DFT results

* TcRh2 (space group P-6m2): GGA-PBEsol calculated band gap 0.00 eV